Ni4Pt4Ge5Si3 [Cm], Fe(Ni) (next to 3 Ge and 3 Si), 1/8 substitution | PBEsol | substitution energy E_sub 0.03 eV
cadmium zinc selenide Cd2ZnSe3 [P31m], Te(Se) (next to 3 Cd and 1 Zn), 1/18 substitution | r2SCAN+D3(BJ)-ATM | substitution energy E_sub 0.69 eV